Calculations on a neutral copper-on-platinum antisite (CuPt) in Pt<sub>2</sub>Cu<sub>5</sub>Ge (#55) (32-atom supercell, elemental reference states) with r2SCAN+SOC (remark: doubtful: it includes the strain energy of another functional's geometry) yield a formation energy of 0.9 eV. With SOGGA, we obtain for a neutral missing nitrogen atom (VN) (site 2 of 3) in ordered W<sub>0.2</sub>Mo<sub>0.8</sub>N (#187) (40-atom supercell, elemental reference states) (remark: doubtful: it includes the strain energy of another functional's geometry) a formation energy of 0.8 eV.